Simulation summary

compound	space group	functional	energy of formation [eV/atom]	measured
InCr(BO₃)₂	R3̄	r²SCAN+U+rVV10	-2.46	-
Sr₃PuO₆	R3̄	r²SCAN	-3.07	Sr3PuO6 (phase not stated): formation enthalpy = -3042.1 kJ/mol (single crystal, 298.15 K)
Sr₃Y(BO₃)₃	R3̄	HSE06	-3.04	-
Mg₂InN	Cmcm	HSE06	-0.45	-
monoclinic Ga₂Se₃	-	optB86b-vdW	-0.56	Ga2Se3 (cubic, F-43m): formation enthalpy = -408.8 kJ/mol (298 K)
Cu2In2Te3S	C2	HSE06	-0.46	-
Ba2CaP2	Cmc21	HSE06	-1.21	-
Nb₂O₂(Se₂O₅)(SeO₃)₂	P1	r²SCAN+rVV10	-1.57	-
chalcopyrite AgAlS2	I-42d	B3LYP	-1.04	-
alpha-V2O5	Pmmn	r²SCAN+rVV10	-2.49	formation enthalpy = -370.6 kcal/mol (298.15 K)
Nb6GaC4	P63/mmc	r²SCAN	-0.63	-
antiperovskite Co₃InN	-	r²SCAN	0.00	-
La₇Pb₃O₂	Cmmm	r²SCAN+rVV10	-1.50	-
MgZn₂Se₃	Cc	r²SCAN+rVV10	-1.02	-
orthorhombic GeS	Pnma	r²SCAN+rVV10	-0.28	formation enthalpy = -69 kJ/mol (298 K)
ScGaO₃	C2/m	HSE06	-2.86	-
Ti2VC3	P-3m1	r²SCAN	-0.84	-
Li₇W₅O₁₆	Cm	r²SCAN	-2.28	-
BaGa	R3̄m	r²SCAN+rVV10	-0.48	-
Cu2SiSe3	Cc	r²SCAN+D4	-0.35	-
Mn(BF₄)F	C2/c	r²SCAN+U	-3.03	-
ordered GeTe₀.₅Se₀.₅	Pm	HSEsol	-0.10	-
RhPd₂Be₃	P4/mmm	r²SCAN	-0.66	-
ThRu2B2	Fddd	r²SCAN	-0.64	-